Simulation summary

## low-density amorphous InGaZnO$_4$ (5.53 g/cm³), O atom (bonded to 1 In and 3 Zn; 3.54 Å from the defect) at an O vacancy (charge +2; the missing O was bonded to 1 Ga and 2 Zn; nearest metals Zn at 2.2 Å, Ga at 2.3 Å, Zn at 2.5 Å, Zn at 3.1 Å and Ga at 3.7 Å)
LAK on r2SCAN geometries results
remark: such values missed their lab check; a learned potential made the glass
quadrupole coupling C_Q of ¹⁷O: 2.55 MHz